## HgZnSe2 (space group I-42d)
HSE06 results
theoretical smallest direct gap: 0.937 eV